Calculated properties

crystal & symmetry & theory & remark & magnetic moment [μB per atom] \\
\hline
NaCa$_{11}$Sb$_{6}$ & P4/nmm & r2SCAN+rVV10 & the magnetic order is undecided & 0.1 \\
V$_{3}$Ni$_{6}$Al & P2$_{1}$/m & r2SCAN & - & 0.0 \\
Mn$_{2}$TiO$_{5}$ & Cmcm & r2SCAN+U & - & 0.0 \\
LaNi$_{6}$Ge$_{4}$ & P$\bar{6}$m2 & r2SCAN & - & 0.0 \\
LiCaY$_{3}$GeS$_{4}$ & Cm & HSEsol & - & 0.0 \\
CuIrTe$_{2}$ & Pnnm & r2SCAN+rVV10 & - & 0.0 \\
NbPt$_{5}$Si$_{2}$ & P4/mcc & r2SCAN+rVV10 & - & 0.0 \\
CuIn$_{23}$Sb$_{8}$S$_{48}$ & Pm & HSEsol & - & 0.0 \\
TlIn2AlS4 & C2/c & r2SCAN & - & 0.0 \\
LuGaO$_{3}$ & R$\bar{3}$ & r2SCAN & - & 0.0 \\
Cd$_{14}$TiTe$_{16}$ & P$\bar{4}$2m & r2SCAN+rVV10 & - & 0.0 \\
MnW16ReS36 & No. 6 & r2SCAN+rVV10 & - & 0.0 \\
Rb3NdSb2O6 & P-3m1 & r2SCAN & 4f moments left out & 0.0 \\
W3Ni4Pt2 & C2/m & r2SCAN & - & 0.0 \\
TiVO$_{4}$ & C222$_{1}$ & r2SCAN+U & - & 0.2 \\
Hf$_{3}$W$_{2}$(PO$_{4}$)$_{6}$ & R3 & r2SCAN+U & - & 0.0 \\
GeSi$_{35}$C$_{36}$ & P3m1 & r2SCAN & - & 0.0 \\
Mg$_{2}$Zr$_{2}$C & P$\bar{3}$m1 & r2SCAN & - & 0.0 \\
alpha-Zr$_{5}$Si$_{4}$ & - & r2SCAN & - & 0.0 \\
Cs$_{2}$Mg$_{2}$AlSbTe$_{3}$ & Cm & HSE06+D3 & - & 0.0 \\
TlIn$_{2}$GaO$_{5}$ & P6$_{3}$/mmc & r2SCAN & - & 0.0 \\
In6Al6SbAs11 & P2221 & r2SCAN+rVV10 & - & 0.0 \\
Cu$_{2}$W$_{4}$O$_{11}$Te$_{2}$ & Cmcm & r2SCAN & - & 0.0 \\
NiIrGe$_{2}$ & Pmc2$_{1}$ & r2SCAN & - & 0.0 \\
Gd2CuO4 & I4/mmm & r2SCAN+U+rVV10 & - & 0.0 \\
BaLa$_{2}$Ru$_{2}$Ge$_{2}$O & P4/nmm & r2SCAN & - & 0.0 \\
Y$_{2}$ScNi & Pnma & revTPSS & - & 0.0 \\
HgCd$_{3}$Te$_{4}$ & I$\bar{4}$2m & r2SCAN+rVV10 & - & 0.0 \\
BiSc(BO$_{3}$)$_{2}$ & R$\bar{3}$ & r2SCAN & - & 0.0 \\
Cu$_{4}$Au$_{2}$Te & P4/nmm & r2SCAN & - & 0.0 \\
TlAg2InS4 & I-4 & r2SCAN+rVV10 & - & 0.0 \\
ScZrCu$_{2}$As$_{3}$ & P2$_{1}$/m & r2SCAN & - & 0.0 \\